{"compound": "clean Ru(0001) surface", "system": "HfI4 adsorbed on a full inhibitor layer of pyridine (bound by pyridine → pyridine*; 2.5 per nm²), less one molecule per cell,, A = 1.57 nm² per cell", "method": "transition-state theory on optB88-vdW//r2SCAN+rVV10", "remark": "not checked against measurements; the inhibitors move aside, over an unknown barrier; with estimated vibrations", "Arrhenius parameter Ea of molecular desorption at 250 °C [eV]": 3.56, "150 °C rate constant for desorption as the intact molecule, as log10(k/s⁻¹)": -23.9, "250 °C rate constant for desorption as the intact molecule, as log10(k/s⁻¹)": -15.8, "350 °C rate constant for desorption as the intact molecule, as log10(k/s⁻¹)": -10.3}
{"compound": "monoclinic (P21/c) Hf0.5Zr0.5O2 with La on 6.25% of the cation sites and compensating vacancies on 1.56% of the O sites", "system": "clamped to the polar phase's (111) plane at 0% biaxial strain, in its own lowest orientation, one quasi-random Hf15Zr15La2O63 cell", "method": "HSE06 on r2SCAN+rVV10 geometries", "remark": "not checked against measurements; the monoclinic phase is strongly distorted", "theoretical band gap (counting any defect levels) [eV]": 5.0}
{"compound": "α-alumina", "space_group": "R3̄c", "system": "ruthenium interstitial defect (Ruᵢ), N↑ − N↓ equivalent to 1 μB at q = +1 and 2 μB at q = 0", "method": "HSE06 + one-dimensional multiphonon theory", "remark": "the spin is unsure; from an extrapolated curve; near or past the s-wave limit, so it only shows fast capture; such values missed their lab check badly, and real capture can be far faster", "electron capture cross section by direct multiphonon emission at 300 K for the defect in charge state +1 [cm²]": 1.7e-13, "electron capture cross section by direct multiphonon emission at 150 K for the defect in charge state +1 [cm²]": 3.4e-13, "electron capture cross section by direct multiphonon emission at 450 K for the defect in charge state +1 [cm²]": 1.1e-13, "Cn (300 K, direct multiphonon capture, defect charge q = +1 before capture) [cm³/s]": 3.2e-06, "activation energy of the electron capture cross-section near 300 K, charge state +1 [eV]": -0.03}
{"compound": "gas-phase dissociation Mo(cod)(CO)3⁺ → Mo(cod)(CO)2 + CO⁺", "system": "cod: 1,5-cyclooctadiene", "method": "ωB97M-V//ωB97X-D3(BJ)", "remark": "not checked against measurements; far from the other functionals", "0 K dissociation energy [eV]": 9.44}
{"compound": "In–N bond cleavage in InCl₂(H₂O)-NH₂ (a cluster model of InN) by HCl in aqueous solution", "system": "via initial addition of the incoming ligand to the metal, 1 M etchant as a preformed complex, 3 added explicit waters", "method": "ωB97M-V/C-PCM//B3LYP-D4", "remark": "this method missed its lab check; the change with temperature is unreliable; the metal has fewer neighbors than in many solids, so may react far more easily than its film; the metal may hold too few waters; ωB97M-V's barriers on metals are below measured ones", "lg(k/s⁻¹) per bond from Eyring theory at 80 °C and c(preassociated etchant) = 1 mol/L": 5.1}
{"compound": "oxidation of the Ge–Si bond in the SiGe cluster model Ge(SiH₃)₃-SiH₃ by H₂O₂ in aqueous solution", "system": "+3 explicit H2O, 1 M etchant, 1-step oxidation", "method": "r2SCAN-D4/SMD//B3LYP-D4", "remark": "this method missed its lab check; the change with temperature is unreliable; ωB97M-V's barriers for Ge and SiGe are far above those from measured etch rates", "log10 of the per-bond transition state theory rate in s⁻¹ at 80 °C in 1 M etchant": -2.6}
{"compound": "beta-Ga2O3", "space_group": "C2/m", "system": "Be on Ga's site next to interstitial H, charge +1, at a 4-fold site of Ga, C1 symmetry, local vibrational mode: the 3rd highest of 3, mainly a stretch of O-Be", "method": "DFT (r2SCAN)", "remark": "may lie within the host's longitudinal optical band", "KE(defect Be)/KE(mode)": 0.52, "fraction of the mode's kinetic energy on one O atom 1.58 Å from the defect Be atom": 0.23, "KE(defect H)/KE(mode)": 0.06}
{"compound": "the gas-phase dissociative ionization e⁻ + GaFBr → GaBr⁺ + F + 2 e⁻", "method": "r2SCAN-D4//ωB97X-D3(BJ)", "remark": "not checked against measurements", "thermodynamic threshold (T = 0 K) [eV]": 12.88}
{"compound": "amorphous InGaZnO4 (cooled at 3 K/ps)", "system": "In atom (bonded to 5 O; 3.83 Å from the defect) at an O vacancy (charge +2; the missing O was bonded to 3 In; nearest metals In at 2.3 Å, In at 2.6 Å, In at 2.7 Å, Ga at 2.8 Å and Ga at 3.1 Å)", "method": "HSE06 on r2SCAN geometries", "remark": "such values missed their lab check, which had only other elements; a learned potential made the glass", "¹¹⁵In quadrupolar coupling constant C_Q [MHz]": 333}
{"compound": "gaseous CoCl2(PMe3)", "system": "name: dichloro(trimethylphosphine)cobalt", "method": "ωB97M-V//ωB97X-D3(BJ)", "ground-state spin multiplicity (2S + 1)": 4}
{"compound": "antipolar HfO₂ (orthorhombic, Pbca, No. 61) with site occupancies of 6.25% V (cation) and 3.12% N (anion)", "system": "fully relaxed, single Hf₃₀V₂O₆₂N₂ SQS", "method": "r2SCAN+rVV10", "effective coordination number (ECN) of V": 3.1, "mean interatomic distance from V to its bonded neighbors [Å]": 1.820, "effective coordination number (ECN) of Hf": 6.8, "mean interatomic distance from Hf to its bonded neighbors [Å]": 2.131, "effective coordination number (ECN) of O": 3.4, "mean interatomic distance from O to its bonded neighbors [Å]": 2.125}
{"compound": "amorphous In-Ga-Zn-O (In:Ga:Zn = 10:1:1)", "system": "In atom (neighbours O at 2.10, 2.16, 2.17 and 2.36 Å; H at 1.85 Å; nearest metal Zn at 2.96 Å; 1.85 Å from the defect) at an O vacancy holding one H (charge -1; as H on metal; the missing O was bonded to 3 In and 1 Zn; nearest metals In at 1.7 Å, In at 2.0 Å, In at 2.3 Å, In at 3.5 Å and In at 3.9 Å)", "method": "DFT (r2SCAN)", "remark": "not checked against measurements; a learned potential made the glass; it may ionize in a larger cell; metals trap two of the electrons, and in HSE06 such forms are almost never as stable as charge +1; without the cell's charged background, about 0.2 eV higher per unit of positive charge; with the core hole its sign may differ", "initial-state chemical shift of the In 1s binding energy from its mean in the defect-free film [eV]": 0.40, "initial-state ΔBE(In 1s) vs. the same atom without the defect [eV]": 0.47}